First-principles data

[r²SCAN] Ba2ZnO3 (space group C2/c): fixed-lattice el-ph contribution to dE_g/dT at 300 K = -0.78 meV/K, fixed-lattice el-ph contribution to ΔEg(ZPR) = -413 meV, fixed-lattice el-ph ΔEg(300 K) including ZPR = -547 meV
[r²SCAN] In3AlN4 (space group Cm, no. 8): bandgap temperature coefficient dE_g/dT at 300 K = -0.28 meV/K, zero-point motion correction to the bandgap = -145 meV, band gap renormalization at 300 K = -193 meV, temperature-induced bandgap shift from 0 K to 300 K = -48 meV, average electronic permittivity εel = 6.80